Simulation summary

Task: estimate the r2SCAN-D4//ωB97X-D3(BJ) result for the gas-phase dissociative electron attachment e⁻ + MoF5(NHMe) → MoF4(NHMe) + F⁻ (remark: not checked against measurements).
Answer: thermochemical threshold energy at 0 K 0.43 eV

Q: What does r2SCAN-D4//ωB97X-D3(BJ) give for OAc⁻ formation from GeCl<sub>3</sub>(OAc) by gas-phase DEA with loss of neutral GeCl<sub>3</sub> (remark: not checked against measurements)?
A: The thermochemical threshold energy at 0 K is 0.45 eV.

Task: estimate the r2SCAN meta-GGA result for As<sub>i</sub> diffusion in alpha-quartz GeO<sub>2</sub> (P3<sub>1</sub>21, No. 152) (path: the lowest for long-range travel along one line, charge +3) (remark: not checked against measurements).
Answer: migration barrier 0.91 eV

Task: estimate the a collision-limit estimate on PBE0-D3(BJ) result for the gas-phase reaction GeH3(NEtMe) → GeH2(NEtMe) + H (remark: not checked against measurements).
Answer: log10 of an upper bound on the high-pressure rate constant in s⁻¹ (200 °C) -18.0, log10 of an upper bound on the high-pressure rate constant in s⁻¹ (300 °C) -11.9 and log10 of an upper bound on the high-pressure rate constant in s⁻¹ (400 °C) -7.6

Q: What does LC-ωPBE-D3(BJ)/SMD//B3LYP-D4 give for hydrolytic cleavage of the silicon–carbon bond in Si(CH<sub>2</sub>SiH<sub>3</sub>)<sub>2</sub>(OH)-CH<sub>2</sub>SiH<sub>3</sub> (a molecular model for SiC or SiCO) by H<sub>3</sub>O⁺ in aqueous acid (3 more waters included explicitly, 1 mol dm⁻³ etchant, proceeds dissociatively) (remark: this method missed its lab check; no saddle was found, so a constrained structure stands in for it; in ωB97M-V/SMD it lies below a neighboring minimum, so is no barrier from that side; probably too high, as the hydronium must stay beside the bond)?
A: The Gibbs energy of the fourth transition state relative to the separated reactants (Si-O forms and H transfer, 25 °C) is 120.0 kJ/mol.

Task: estimate the r2SCAN + T-matrix and Boltzmann transport result for bromine incorporated on the nitrogen sublattice in GaN ([defect] = 1×10²⁰ cm⁻³, q = +2, ignoring scattering from mobile carriers) (remark: this method missed its lab check on dopants that give free carriers; the defect's scattering is probably a little low).
Answer: mean phonon-defect scattering rate from the force-constant change alone (1 THz) 0.053 ns⁻¹, mean phonon-defect scattering rate from the force-constant change alone (1.5 THz) 0.31 ns⁻¹, mean phonon-defect scattering rate from the force-constant change alone (2 THz) 1.2 ns⁻¹, mean phonon-defect scattering rate from the force-constant change alone (3 THz) 50 ns⁻¹, mean phonon-defect scattering rate from the force-constant change alone (4 THz) 91 ns⁻¹ and mean phonon-defect scattering rate from the force-constant change alone (6 THz) 79 ns⁻¹

Q: What does r2SCAN meta-GGA give for a free-standing 0.74 nm thick (111) film of NiAl (Pm-3m) (9 atomic layers, both faces Al-terminated, with 7.1 N atoms/nm² adsorbed in an ordered layer on the top face, 300 K, current along [10-1]) (remark: not checked against measurements)?
A: The ballistic conductance per width (Fermi level shifted by -0.2 eV) is 3.45 G₀/nm, the ballistic conductance per width (Fermi level shifted by -0.1 eV) is 4.19 G₀/nm, the ballistic conductance per width (Fermi level shifted by +0.1 eV) is 4.75 G₀/nm and the ballistic conductance per width (Fermi level shifted by +0.2 eV) is 4.27 G₀/nm.

Q: What does harmonic transition-state theory on RPBE//rev-vdW-DF2 give for Si<sub>3</sub>H<sub>8</sub>* → SiH<sub>3</sub>SiHSiH<sub>3</sub>* + H* on Ru/Si-terminated RuSi(110) with the CsCl structure (remark: the surface itself rearranges; it probably has a faster way to split)?
A: The log10 of the reaction probability per collision from the gas (300 °C) is 0.0.

Task: estimate the rev-vdW-DF2 result for MoI<sub>3</sub> on tetragonal MoSi<sub>2</sub>(112) with Si termination (remark: this method missed its lab check).
Answer: adsorption energy (negative if bound) -5.58 eV and formation energy (against Mo(s), HI(g) and H2(g)) -4.70 eV

Task: estimate the r2SCAN meta-GGA result for a Zn atom (bonded to 4 O; 3.32 Å from the defect) at an O vacancy (charge +2; the missing O was bonded to 1 Ga and 2 Zn; nearest metals Zn at 2.1 Å, Zn at 3.1 Å, Zn at 3.3 Å, Zn at 3.4 Å and In at 3.4 Å) in amorphous InGaZnO<sub>4</sub> with a low mass density of 5.24 g cm⁻³ (remark: such values missed their lab check; a learned potential made the glass; includes a lasting rearrangement of the glass; the sign means little, as η is near 1).
Answer: quadrupole coupling C_Q of ⁶⁷Zn -22.3 MHz and field-gradient asymmetry η 0.94

Q: What does CCSD(T)//ωB97X-D3(BJ) give for the gas-phase dissociative electron attachment e⁻ + SiH2Ph → SiH2 + Ph⁻ (remark: not checked against measurements)?
A: The thermochemical threshold energy at 0 K is 2.13 eV.

Q: What does optB86b-vdW on r2SCAN geometries give for a neutral Si vacancy in TaSi2 (P6222) (remark: not checked against measurements)?
A: The formation energy (against bulk Si) is 1.97 eV.

Task: estimate the r2SCAN+rVV10//rev-vdW-DF2 result for a CH<sub>2</sub>NC surface species on ScSi(010) with Sc and Si in the topmost layer (axis lengths c < a < b) (remark: the same calculation in rev-vdW-DF2 missed its lab check).
Answer: formation energy (against CH4(g), NH3(g) and H2(g)) 3.34 eV

Task: estimate the PBEsol on HSE06 geometries result for a ruthenium interstitial defect in monoclinic HfO<sub>2</sub> (P2<sub>1</sub>/c, No. 14) (charge +2, spin 1, about Ci symmetry, nucleus: Hf with 7 O at 2.05 to 2.24 Å and 1 Ru at 2.56 Å, 2.56 Å from the atom with the most spin, mean of 2 alike) (remark: hardly checked against measurements for such a metal; the ground state is unsure; the isotropic part lacks core polarization).
Answer: isotropic ¹⁷⁷Hf hyperfine coupling a -2.74 MHz and axial ¹⁷⁷Hf hyperfine coupling b (A∥ = a + 2b) 0.25 MHz

Q: What does rev-vdW-DF2 give for an adlayer of NH on Pt(111) (1.29 nm² cell) (remark: the surface itself rearranges; may be far too high, as forms that rebuild the surface were set aside)?
A: The work function (13.2 per nm²) is 2.86 eV and the mean Bader charge per adsorbate (13.2 per nm²) is -0.50 e.

Task: estimate the r2SCAN ΔSCF on HSE06 geometries result for a Si atom (bonded to 3 O at 1.62 to 1.64 Å and 1 Si at 2.53 Å; 1.2 Å from the defect's centre; 3.2 Å into the amorphous SiO2 from the interface) at an O vacancy (charge 0; 2.5 Å into the amorphous SiO2 from the interface) in a stack of SiO<sub>2</sub> on (001) silicon (model 2) (remark: atoms' shifts narrowly missed their lab check; one small model of the interface; the frozen core made Si's shifts 12% too large in test molecules).
Answer: core-level Si 2p binding-energy shift (relative to the same atom without the defect) -0.69 eV

Q: What does harmonic transition-state theory on rev-vdW-DF2 give for the reaction AlBr2* → AlBr* + Br* on Al-terminated Al3Ti(110) (remark: this method missed its lab check on barriers)?
A: The log10 of the forward rate constant in s⁻¹ (200 °C) is 9.1, the log10 of the forward rate constant in s⁻¹ (300 °C) is 9.7, the log10 of the forward rate constant in s⁻¹ (400 °C) is 10.1 and the log10 of the backward rate constant in s⁻¹ (300 °C, per site at unit coverages) is 12.4.

Q: What does r2SCAN-D4//ωB97X-D3(BJ) give for the gas-phase reaction MoOCl4 + Si(NH2)(OSiH3)3 → MoO(NHSi(OSiH3)3)Cl3 + HCl (second reactant: a molecular model of an amino group on oxide; surface modeled: silicon oxynitride) (remark: not checked against measurements; the new group bends back onto the metal, which a surface may not allow)?
A: The reaction enthalpy at 298 K is -5.7 kJ/mol.

Task: estimate the r2SCAN + Landauer transport result for Mn at the Σ3 (112) coherent twin (symmetric tilt about [1-10]) in bcc Mo (on Mo sites, solute coverage 2.74 atoms/nm²) (remark: this method missed its lab check on pure metals' clean boundaries; the functionals differ widely on the added resistance; what a magnetic solute adds depends strongly on the functional; the functionals differ on the solute's moment; may not be converged).
Answer: specific resistance of one spin channel alone (spin up) 1.56 fΩ m² and specific resistance of one spin channel alone (spin down) 1.51 fΩ m²

Task: estimate the ωB97M-V/C-PCM//B3LYP-D4 result for aqueous-phase Si–N bond breaking by HF in silicon nitride modeled by the Si(OH)<sub>3</sub>-NH<sub>2</sub> cluster (explicit solvation by 3 further H2O, 1 mol dm⁻³ etchant, by an associative mechanism) (remark: this method missed its lab check; ωB97M-V's Si-N barriers are far below those from measured etch rates).
Answer: Gibbs energy barrier at 25 °C (largest rise from the reactants or any minimum reached first) 18.5 kJ/mol and log10 of the Eyring rate per bond in s⁻¹ (25 °C, 1 mol/L of etchant) 9.5

Task: estimate the r2SCAN meta-GGA result for wurtzite-type ZnO ((0001)-oriented film at -3% epitaxial strain, biaxial, uniform switching through the hexagonal layered (h-BN-type) phase).
Answer: spontaneous polarization (half the charge switched along c) 98.1 μC/cm²

Q: What does r2SCAN meta-GGA give for a free-standing 0.57 nm thick (001) film of TaP (I41md) (4 atomic layers, unlike faces with the top one Ta-terminated, 300 K, current along the less conductive in-plane <100> axis) (remark: not checked against measurements; magnetic here, unlike the bulk, perhaps spuriously; functionals differ widely on its moments)?
A: The ballistic conductance per width is 2.69 G₀/nm, the ballistic conductance per cross-sectional area is 0.366 ×10¹⁵ S/m², the ratio to the bulk's ballistic conductance per area is 7.16, the ratio to the bulk's conductivity (at the same constant relaxation time) is 4.45 and the share of the ballistic conductance in the majority spin channel is 55 %.

Task: estimate the detailed balance with unit sticking on RPBE//rev-vdW-DF2 result for CH<sub>2</sub>NH adspecies on the Al termination of Al<sub>3</sub>Ta(110) (remark: the same calculation in rev-vdW-DF2 missed its lab check on binding energies).
Answer: log10 of the desorption rate constant in s⁻¹ (200 °C) 10.0, log10 of the desorption rate constant in s⁻¹ (300 °C) 11.4 and log10 of the desorption rate constant in s⁻¹ (400 °C) 12.3

Task: estimate the optB88-vdW//rev-vdW-DF2 result for the reaction Si(CH3)3(N(C(CH3)(NCH3))(CH3))* → Si(CH3)2(N(C(CH3)(NCH3))(CH3))* + CH3* on Cu(111) (remark: not checked against measurements).
Answer: reaction energy (each species adsorbed separately) 0.39 eV